Calculated properties

At the DD-PBE0 on HSE06 geometries level, a W dopant on an Al site (W_Al) in AlN (charge +2, spin 1/2, about Cs symmetry, nucleus: Al with 4 N at 1.87 to 1.96 Å, 3.23 Å from the atom with the most spin) (remark: the isotropic part lacks core polarization) shows an a_iso(²⁷Al) of 25.9 MHz and a ²⁷Al dipolar hyperfine coupling b (A∥ = a_iso + 2b) of 2.89 MHz.
At the RPBE on r2SCAN geometries level, Ga_Nb substitutional defect in amorphous NbN (averaged over sites) (remark: not checked against measurements; a learned potential made the glass; some hops differ from the host atom's; only 2 sites gave a value; sites were chosen for an easy hop of the host's atom) shows an Eb(solute–V_Nb), neighbouring pair, positive for attraction of 0.08 eV.